Q: What does r²SCAN-D4//ωB97X-D3(BJ) give for the dissociation of an isolated SiHFCl2 molecule into SiHFCl and Cl⁻ upon capture of a free electron (remark: not checked against measurements)?
A: The thermochemical threshold at 0 K is 1.19 eV.

Task: estimate the PBE0-D3(BJ)//ωB97X-D3(BJ) result for the gas-phase dissociative electron attachment e⁻ + AuMe(N2) → AuMe⁻ + N2 (remark: not checked against measurements).
Answer: thermochemical threshold at 0 K 0.05 eV

Task: estimate the r²SCAN-D4//ωB97X-D3(BJ) result for the reaction GaHCl2(g) + e⁻ → GaHCl⁺(g) + Cl(g) + 2e⁻ (remark: not checked against measurements).
Answer: thermochemical threshold at 0 K 11.96 eV

Q: What does B2GP-PLYP-D3(BJ)//ωB97X-D3(BJ) give for the gas-phase electron-impact dissociative ionization Ni(CO)3(NH3) + e⁻ → NH3⁺ + Ni(CO)3 + 2e⁻ (remark: not checked against measurements)?
A: The thermochemical threshold at 0 K is 11.09 eV.